## ordered Ga0.5Al0.5P0.5As0.5 in Pmm2
GFN1-xTB (tight binding) results
average volume per atom: 22.2 Å^3/atom

## HgAg2SiSe3Te in Cm, +0.75% (010) biaxial strain
HSE results
maximum first-shell Se–neighbour separation r_max: 2.760 Å
lattice strain Δd/d0 of the (010) planes: -0.740 %

## SnTiS2Se2 in Cm
r²SCAN+D3(BJ) results
average DOS within approximately ±0.2 eV of the Fermi level: 0.195 states/eV per atom

## Co7Ir5 in P3m1
PBEsol+DMFT results
remark: not the ground state
largest local d moment surviving at long times in the paramagnet: 0.888 μ_B
max. instantaneous d moment: 1.655 μ_B
ratio of the quasiparticle effective mass to the band mass: 2.018

## ordered Cd0.875Zn0.125Se0.125Te0.875 in R3m
GGA-PBEsol results
average volume per atom: 32.6 Å^3/atom

## SnPb4Se3Te2 in I4mm, +1% (001) biaxial strain
HSE results
computed Eg: 0.71 eV

## Fe2Mg2Ge2N in C2/m, +0.5% (010) biaxial strain
GGA-PBEsol results
average DOS within approximately ±0.2 eV of the Fermi level: 0.502 states/eV per atom

## In2Ca3Ge4 in C2/m
GGA-PBEsol results
ΔHf: -0.46 eV atom⁻¹

## IrAgCuBr6 in R3, under biaxial strain of +2.4% in the (0001) plane, other dimensions fixed
LDA results
computed Eg: 0.00 eV

## ordered AlGaS2.5Se0.5 in C2
GGA-PBEsol results
electron effective mass: 0.43 m₀

## MoRu in Pm-3m
r²SCAN results
average DOS within approximately ±0.2 eV of the Fermi level: 1.153 states/eV per atom
avg. Fermi velocity vF: 4.955 10⁵ m/s
electron spin polarization in an energy window around EF: 28.81 %
max. atomic spin moment ms: 0.691 μ_B

## Ni5Ge in C2/m, -1% biaxial strain in the (100) plane
PET-OMat-S (machine-learned potential) results
average volume per atom: 11.0 Å^3/atom